First-principles data

compound  symmetry  case  theory  remark  calculated lowest direct bandgap [eV]
ZnIn4P4S  R3m  (11-20) surface, 6.2 Å thick film  hybrid DFT (HSE06)  -  1.406
IrF3  R-3c  (11-20) surface, 12.4 Å thick film  hybrid DFT (HSE06)  -  2.165
CuGeAsS  R3m  -  HSE12s  doubtful  0.551
RbGaPH  P3m1  (11-20) surface, 5.9 Å thick film  r2SCAN+D3(BJ)  -  1.622